Computed values

HSE06 gives InAl5NAs5 in Pmm2 a volume of 21.1 Å³/atom.